DFT results

am-InGaZnO₄ with a surface OH concentration of 6.9 per nm², Al atom (in CH4AlO; bonded to O and C, and to 2 O of the surface) of the adsorbed product of the step O-AlMe2* + H2O → O-AlMe(OH)* + CH4 (earlier: AlMe3 monomer binds at O-H and loses Me as CH4), adsorbate coverage of 0.86 per nm² by HSE06 ΔSCF on r2SCAN+rVV10 geometries (remark: not checked against measurements; one small patch, and a learned potential made the glass; the surface is metastable, as it has a lower form; the product may have lower forms) => core-level Al 2p3/2 binding-energy shift (relative to Al bonded to 3 C in gaseous AlMe3) -1.43 eV